formula & symmetry & system & method & average outward movement of the atoms coordinating the defect site [Å] & maximum atomic displacement in the host lattice [Å] \\
\hline
Co5Ga3 & Cmmm & neutral Co vacancy (site 2 of 3), 32-atom cell & r2SCAN & -0.071 & 0.090 \\
Pb₄S₂SeTe & P1̄, triclinic & neutral missing Se atom (VSe), cell size N_atoms = 32 & r2SCAN & -0.106 & 0.410 \\
MoPt9In2 & P4/mmm & neutral Pt vacancy (site 2 of 4), 24-atom cell & r2SCAN & -0.042 & 0.166 \\
MgIn₂Ga₉ & P4/mmm, tetragonal & neutral missing In atom (VIn), cell size N_atoms = 24 & PBEsol & -0.154 & 0.465 \\